RbLiCl2 [I4/mcm]
functional: r2SCAN+rVV10
theoretical band gap: 6.13 eV

SnK₂Te₅ [I4/mcm, #140]
functional: r2SCAN meta-GGA
theoretical band gap: 0.84 eV